Calculated properties

* a-InGaZnO$_4$, O atom (bonded to 1 In, 1 Ga and 2 Zn; 3.59 Å from the defect) at an O vacancy (charge +2; the missing O was bonded to 1 In, 1 Ga and 2 Zn; nearest metals Zn at 1.9 Å, Ga at 2.1 Å, Zn at 2.5 Å, In at 3.0 Å and Ga at 3.1 Å): HSE06 on r2SCAN geometries (remark: such values missed their lab check; a learned potential made the glass) quadrupole coupling C_Q of ¹⁷O 2.66 MHz